* MoNb4Ta (space group Cmmm, no. 65), uniaxial ε_[100] = +2%, ε_⊥ = 0: vdW-DF3-opt2 D(E) averaged from about 0.2 eV below to about 0.2 eV above E_F 1.262 states/eV per atom
* B2NbTa (space group Pmc2_1, no. 26): SG4 D(E) averaged from about 0.2 eV below to about 0.2 eV above E_F 0.206 states/eV per atom
* Al2Ga2NSb3 (space group R3m, no. 160): DFT-LDA D(E) averaged from about 0.2 eV below to about 0.2 eV above E_F 0.184 states/eV per atom
* Pd2VW (space group Cmmm, no. 65): rMS-RPBEl D(E) averaged from about 0.2 eV below to about 0.2 eV above E_F 0.862 states/eV per atom, avg. Fermi velocity v_F 3.588 10⁵ m/s
* TaTi3 (space group Cmcm, no. 63): WC D(E) averaged from about 0.2 eV below to about 0.2 eV above E_F 1.167 states/eV per atom
* RuV (space group Cmmm, no. 65): WC D(E) averaged from about 0.2 eV below to about 0.2 eV above E_F 1.516 states/eV per atom, avg. Fermi velocity v_F 2.748 10⁵ m/s
* B2 AlRh (space group Pm-3m, no. 221), -1% strain applied along the [110] axis: r²SCAN+D3(BJ) D(E) averaged from about 0.2 eV below to about 0.2 eV above E_F 0.253 states/eV per atom, avg. Fermi velocity v_F 6.000 10⁵ m/s, energy difference ΔE with respect to the unstrained lattice 1.282 meV per atom, stress along the uniaxial loading direction (positive for tension) -3.170 GPa
* AlCu2 (space group P-3m1, no. 164): HISS D(E) averaged from about 0.2 eV below to about 0.2 eV above E_F 0.159 states/eV per atom
* CaMg2Pt2 (space group I4/mmm, no. 139), lattice fixed to that of CaMg2Au2: DFT-LDA D(E) averaged from about 0.2 eV below to about 0.2 eV above E_F 0.362 states/eV per atom
* Pd3Zn (space group P-6m2, no. 187): HSE12s D(E) averaged from about 0.2 eV below to about 0.2 eV above E_F 0.381 states/eV per atom, avg. Fermi velocity v_F 6.844 10⁵ m/s
* H2In2Sr (space group P-3m1, no. 164): DFT (PBEsol) D(E) averaged from about 0.2 eV below to about 0.2 eV above E_F 0.055 states/eV per atom, G_Hill 28.98 GPa, Young's modulus (Voigt–Reuss–Hill average) 69.97 GPa, elastic stiffness coefficient c11 101.1 GPa, elastic stiffness coefficient c12 37.13 GPa, elastic stiffness coefficient c13 17.26 GPa
* AgInMnZn (space group P4mm, no. 99), -0.75% strain applied along the [110] axis: HSE06 hybrid DFT (remark: doubtful: it relaxed to a cell whose proportions differ from the given one's by over 8%) D(E) averaged from about 0.2 eV below to about 0.2 eV above E_F 0.285 states/eV per atom, spin polarization around the Fermi energy -15.11 %, largest atomic spin magnetic moment 4.275 μ_B, energy difference ΔE with respect to the unstrained lattice 0.209 meV per atom, stress along the uniaxial loading direction (positive for tension) -0.673 GPa
* Au4BiIn2Sb (space group Fmmm, no. 69): HSE06 hybrid DFT (remark: doubtful) D(E) averaged from about 0.2 eV below to about 0.2 eV above E_F 0.330 states/eV per atom
* C3CrTiW (space group P3m1, no. 156), lattice fixed to that of TiWTaC3: optB88-vdW D(E) averaged from about 0.2 eV below to about 0.2 eV above E_F 0.403 states/eV per atom, spin polarization around the Fermi energy 12.85 %, largest atomic spin magnetic moment 2.144 μ_B
* ScPb (space group Cmcm): r²SCAN+SOC D(E) averaged from about 0.2 eV below to about 0.2 eV above E_F 0.571 states/eV per atom, avg. Fermi velocity v_F 4.339 10⁵ m/s
* AsGa2In2Sb3 (space group P3m1, no. 156), biaxially strained by +3% in the (0001) plane: r2SCAN meta-GGA D(E) averaged from about 0.2 eV below to about 0.2 eV above E_F 0.066 states/eV per atom, energy difference ΔE with respect to the unstrained lattice 17.03 meV per atom, mean biaxial stress (tension positive) 2.829 GPa
* Mn3Co4Ge2 (space group P-3m1): DFT (PBEsol) D(E) averaged from about 0.2 eV below to about 0.2 eV above E_F 0.519 states/eV per atom, spin polarization around the Fermi energy 34.17 %, G_Hill 90.47 GPa, Young's modulus (Voigt–Reuss–Hill average) 236.7 GPa, elastic stiffness coefficient c11 380.6 GPa, elastic stiffness coefficient c12 149.9 GPa
* GaGePt2Sr2 (space group P4mm, no. 99): DFT-LDA D(E) averaged from about 0.2 eV below to about 0.2 eV above E_F 0.691 states/eV per atom
* AuIr4Lu (space group F-43m, no. 216), lattice fixed to that of LuNi4Au: mBEEF D(E) averaged from about 0.2 eV below to about 0.2 eV above E_F 0.827 states/eV per atom
* Ge2Hf2NbTa (space group Immm, no. 71), under +1.5% shear between [001] and [010]: HSEsol+SOC D(E) averaged from about 0.2 eV below to about 0.2 eV above E_F 0.341 states/eV per atom
* cubic antiperovskite Ba3NSn: LAK D(E) averaged from about 0.2 eV below to about 0.2 eV above E_F 1.483 states/eV per atom
* FeNi2RuY4 (space group I4/mmm, no. 139): DFT-LDA D(E) averaged from about 0.2 eV below to about 0.2 eV above E_F 0.510 states/eV per atom
* IrMnNbRu (space group F-43m, no. 216), biaxially strained by +1% in the (111) plane: vdW-DF-cx D(E) averaged from about 0.2 eV below to about 0.2 eV above E_F 0.354 states/eV per atom, avg. Fermi velocity v_F 4.077 10⁵ m/s, spin polarization around the Fermi energy 21.69 %, largest atomic spin magnetic moment 3.824 μ_B
* GeIr3Pd3Si2 (space group P-6, no. 174): DFT-LDA D(E) averaged from about 0.2 eV below to about 0.2 eV above E_F 0.669 states/eV per atom
* Fe4Ir (space group I4/m, no. 87), +1% strain applied along the [110] axis: DFT (PBEsol) D(E) averaged from about 0.2 eV below to about 0.2 eV above E_F 0.953 states/eV per atom, spin polarization around the Fermi energy 3.24 %, largest atomic spin magnetic moment 2.476 μ_B, energy difference ΔE with respect to the unstrained lattice 0.700 meV per atom, stress along the uniaxial loading direction (positive for tension) 1.917 GPa
* AlPtSi (space group P4/nmm, no. 129), lattice fixed to that of PtGaSi: optB86b-vdW D(E) averaged from about 0.2 eV below to about 0.2 eV above E_F 0.393 states/eV per atom
* CNb2Zn (space group P6_3/mmc, no. 194): MS0 D(E) averaged from about 0.2 eV below to about 0.2 eV above E_F 0.344 states/eV per atom
* Al4RhRu3 (space group Cmmm, no. 65): HISS D(E) averaged from about 0.2 eV below to about 0.2 eV above E_F 0.253 states/eV per atom
* MoRu (space group P4/nmm): r2SCAN meta-GGA D(E) averaged from about 0.2 eV below to about 0.2 eV above E_F 1.026 states/eV per atom, avg. Fermi velocity v_F 3.583 10⁵ m/s, ħω_p (directional average) 5.736 eV, ħω_p,ab 6.459 eV, orientation-averaged ρλ product 7.151 10⁻¹⁶ Ω m², ρλ perpendicular to the c-axis 5.774 10⁻¹⁶ Ω m²
* NiAs-type STi: vdW-DF-cx D(E) averaged from about 0.2 eV below to about 0.2 eV above E_F 0.589 states/eV per atom, avg. Fermi velocity v_F 2.715 10⁵ m/s
* CoLaY (space group Immm, no. 71): AM05 (remark: doubtful: the average over energy may be far from the value at the Fermi level itself, and can even change the other way) D(E) averaged from about 0.2 eV below to about 0.2 eV above E_F 0.947 states/eV per atom
* BaGe4LaNi2Ru2 (space group C222, no. 21): optB88-vdW D(E) averaged from about 0.2 eV below to about 0.2 eV above E_F 0.621 states/eV per atom